Computed values

Within r2SCAN ΔSCF on HSE06 geometries, a Zn atom (bonded to 3 O at 1.94 to 2.01 Å and 1 N at 2.01 Å; bonded to the added N; 2.3 Å into the amorphous InGaZnO4 from the interface) at N on O's site with added H (charge +6; 0.2 Å into the amorphous InGaZnO4 from the interface) in a stack of simulation model 2 of a non-crystalline SiO2 layer over non-crystalline InGaZnO4 (remark: atoms' shifts narrowly missed their lab check; one small model of the interface; includes a wider rearrangement of the stack; an unsure alignment) is found to have a core-level Zn 2p binding-energy shift (relative to the same atom without the defect) of 1.29 eV.
An O atom (bonded to 2 In and 1 Ga; 3.34 Å from the defect) at an O vacancy (charge +2; the missing O was bonded to 2 In and 1 Ga; nearest metals In at 2.2 Å, In at 2.2 Å, Ga at 2.9 Å, In at 3.1 Å and Ga at 3.2 Å) in amorphous indium gallium oxide with an atomic In:Ga ratio of 2:1 was studied in r2SCAN (remark: not checked against measurements; a learned potential made the glass; without the cell's charged background, about 0.2 eV higher per unit of positive charge; with the core hole its sign may differ), where its initial-state O 1s binding-energy shift (relative to its element's mean in the defect-free film) equals -0.55 eV and its initial-state O 1s binding-energy shift (relative to the same atom without the defect) equals -0.04 eV.
Within LAK on r2SCAN geometries, the nearest metal to an H on metal at an O vacancy holding one H (charge -1; with two electrons trapped on metals) in a-InGaZnO (In:Ga:Zn = 5:1:3) (remark: such values missed their lab check, which had only other elements; a learned potential made the glass; most sites may ionize in a larger cell; most sites are probably less stable than at charge +1) is found to have a size of the quadrupole coupling C_Q of ¹¹⁵In (mean over 5 sites where that is In) of 256 MHz, a size of the quadrupole coupling C_Q of ¹¹⁵In (lowest of 5 sites where that is In) of 142 MHz, a size of the quadrupole coupling C_Q of ¹¹⁵In (highest of 5 sites where that is In) of 335 MHz and a scatter (1σ) of the size of the quadrupole coupling C_Q of ¹¹⁵In (over 5 sites where that is In) of 70 MHz.
Within HISS, the complex formed by Hf-site Lu and a vacant O site (Lu(Hf)–Va(O)) in monoclinic HfO2 (on the O site with 3 Hf neighbours at a mean 2.08 Å, net spin 1 μB at charge 0 and 0 μB at charge -1) (remark: such values missed their lab check) is found to have a relaxation energy (charge 0, from the geometry of charge -1) of 1.05 eV, a Huang Rhys factor (charge 0, from the geometry of charge -1) of 32, an effective phonon energy (charge 0, along the 0/-1 configuration coordinate) of 26 meV, a relaxation energy (charge -1, from the geometry of charge 0) of 0.99 eV, a Huang Rhys factor (charge -1, from the geometry of charge 0) of 31 and an effective phonon energy (charge -1, along the 0/-1 configuration coordinate) of 26 meV.
The complex formed by B-site Si and a vacant B site (Si(B)–Va(B)) in zinc-blende BN (charge -2, atom: Si with 4 N at 1.61 to 1.74 Å, part of the defect) was studied in r2SCAN, where its Bader charge of Si (ground state) equals 3.07 e.
Al-site Ni (Ni(Al)) in ordered Ga0.25Al0.75P in P-43m, #215 (an ordered alloy, with the pure elements as reservoirs) was studied in r2SCAN with HSE06 band edges (remark: not checked against measurements), where its formation energy with Fermi level in mid gap equals 2.33 eV and its most stable charge with Fermi level in mid gap equals -1 e.
An F atom (bonded to B, and to Zn of the surface; one of 2 alike) of intact adsorbed BF3 on hydroxyl-covered wurtzite-type ZnO(0001) bearing 5.6 bridge-bonded OH groups per square nanometer (coverage 0.92 per nm²) was studied in HSE06 ΔSCF on r2SCAN+rVV10 geometries (remark: its lab check passed, but had no case like this; the slab has an unscreened polarization field; the slab's own field lowers the top's lines by roughly 0.2 eV against the substrate's; a bond of the surface opens), where its core-level F 1s binding energy (from the vacuum level of the adsorbate-free surface, calibrated to one measured line) equals 689.28 eV.
Within HSE06, Ti-site vanadium in anatase TiO2 in I41/amd, #141 (charge +2, spin 1/2, about C1 symmetry, nucleus: V with 6 O at 1.69 to 2.09 Å, part of the defect, 2.09 Å from the atom with the most spin) (remark: a lower, rearranged state exists) is found to have a net spin on the atom (in its Voronoi cell) of -0.031 electrons, a net s spin on the atom (in its PAW sphere) of -0.001 electrons, a net p spin on the atom (in its PAW sphere) of -0.004 electrons and a net d spin on the atom (in its PAW sphere) of -0.029 electrons.